[harmonic transition-state theory on rev-vdW-DF2] reaction MoCp2Cl2* → MoCp2Cl* + Cl* on Mo(110) precovered with 11.4 H per nm², 1.75 nm² of surface per periodic cell (remark: this method missed its lab check on clean surfaces' barriers; an adsorbed state may be short-lived; may be too fast, as any rise to the separated fragments isn't counted): log10 of the forward rate constant in s⁻¹ (200 °C) = 12.4, log10 of the forward rate constant in s⁻¹ (300 °C) = 12.5, log10 of the forward rate constant in s⁻¹ (400 °C) = 12.5
[harmonic transition-state theory on RPBE//rev-vdW-DF2] reaction Ir(Me-amd)(CO)2* → Ir(CO)2* + Me-amd* on Ir(111) precovered with 5.6 NH per nm², 1.61 nm² cell, Me-amd: N,N'-dimethylacetamidinate (remark: the layer has a lower arrangement that the search missed; the layer rearranges into a higher form than its reference, and a lower one may exist; the search may have missed a lower arrangement of the layer; may be too fast, as any rise to the separated fragments isn't counted; the reactant is unbound in this method, so this means little): log10 of the forward rate constant in s⁻¹ (200 °C) = 11.0, log10 of the forward rate constant in s⁻¹ (300 °C) = 11.5, log10 of the forward rate constant in s⁻¹ (400 °C) = 11.9
[harmonic transition-state theory on optB88-vdW//rev-vdW-DF2] elementary step *N2H4 → 2 *NH2 on Ru(0001) in the presence of 5.9 preadsorbed C2H5 species per nm², 1.02 nm² of surface per periodic cell (remark: the same calculation in rev-vdW-DF2 missed its lab check on clean surfaces' barriers): log10 of the forward rate constant in s⁻¹ (200 °C) = 11.3, log10 of the forward rate constant in s⁻¹ (300 °C) = 11.6, log10 of the forward rate constant in s⁻¹ (400 °C) = 11.9, log10 of the backward rate constant in s⁻¹ (300 °C, per site at unit coverages) = -3.8
[harmonic transition-state theory on optB88-vdW//rev-vdW-DF2] the reaction Rh(EtCp)(chd)* + H* → Rh(chd)* + EtCpH* on Rh(211) precovered with 11.2 H per nm², 1.78 nm² cell, EtCpH: 1-ethylcyclopentadiene, chd: 1,3-cyclohexadiene (remark: the same calculation in rev-vdW-DF2 missed its lab check on clean surfaces' barriers; an earlier saddle may be higher; may be too fast, as any rise to the separated fragments isn't counted): log10 of the forward rate constant in s⁻¹ (200 °C, per site at unit coverages) = 7.2, log10 of the forward rate constant in s⁻¹ (300 °C, per site at unit coverages) = 8.4, log10 of the forward rate constant in s⁻¹ (400 °C, per site at unit coverages) = 9.3
[harmonic transition-state theory on RPBE//rev-vdW-DF2] RuCl2(CO)3* + AlCl3* → RuCl(CO)3* + AlCl4* step on the (110) surface of RuAl with mixed Al/Ru termination (remark: a much lower path may exist): log10 of the forward rate constant in s⁻¹ (200 °C, per site at unit coverages) = -5.2, log10 of the forward rate constant in s⁻¹ (300 °C, per site at unit coverages) = -2.1, log10 of the forward rate constant in s⁻¹ (400 °C, per site at unit coverages) = 0.1, log10 of the backward rate constant in s⁻¹ (300 °C, per site at unit coverages) = -2.2
[harmonic transition-state theory on RPBE//rev-vdW-DF2] reaction dmap* → CH3N(CH3)CH2C(CH3)O* + H* on Al/Ni-terminated NiAl(110) precovered with 6.4 O per nm², 0.94 nm² cell, dmap: 1-dimethylamino-2-propoxide (remark: the barrier may be too high, as the path starts above the reactants' lowest state; the surface itself rearranges; the search may have missed a lower arrangement of the layer): log10 of the forward rate constant in s⁻¹ (200 °C) = 2.6, log10 of the forward rate constant in s⁻¹ (300 °C) = 4.7, log10 of the forward rate constant in s⁻¹ (400 °C) = 6.2
[harmonic transition-state theory on optB88-vdW//rev-vdW-DF2] the reaction SiBr3CH3* → SiBr2CH3* + Br* on Si-terminated hexagonal MoSi2(10-11) (remark: the same calculation in rev-vdW-DF2 missed its lab check on barriers; the surface itself rearranges): log10 of the forward rate constant in s⁻¹ (200 °C) = 4.5, log10 of the forward rate constant in s⁻¹ (300 °C) = 5.9, log10 of the forward rate constant in s⁻¹ (400 °C) = 6.9, log10 of the backward rate constant in s⁻¹ (300 °C, per site at unit coverages) = -1.1, log10 of the reaction probability per collision from the gas (300 °C) = -5.5
[harmonic transition-state theory on r²SCAN+rVV10//rev-vdW-DF2] elementary step SiI4* → SiI3* + I* at the Co/Si-terminated (110) surface of CoSi2 (remark: the same calculation in rev-vdW-DF2 missed its lab check on barriers): log10 of the forward rate constant in s⁻¹ (200 °C) = 11.1, log10 of the forward rate constant in s⁻¹ (300 °C) = 11.4, log10 of the forward rate constant in s⁻¹ (400 °C) = 11.6, log10 of the backward rate constant in s⁻¹ (300 °C, per site at unit coverages) = -4.0, log10 of the reaction probability per collision from the gas (300 °C) = 0.0